Calculated properties

Formula & Symmetry & Case & Functional & Remark & Result \\
\hline
Ca$_{2}$MgAs$_{2}$ & Cmc2$_{1}$ & O$_\text{As}$, site 4a at 0 0.18 0.75 & r2SCAN+rVV10 with HSE06 band edges & - & transition level ε(1+/0) measured from the VBM 1.45 eV; transition level ε(1+/0) measured down from the CBM 0.45 eV; transition level ε(0/1−) measured from the VBM 1.61 eV; transition level ε(0/1−) measured down from the CBM 0.29 eV \\
monoclinic ZrO$_{2}$ & P2$_{1}$/c & (Al$_\text{Zr}$ + Ge$_\text{Zr}$) complex & PBE0 & the host may rearrange around Al_Zr–Ge_Zr(+1) & transition level ε(1+/0) measured from the VBM 1.09 eV \\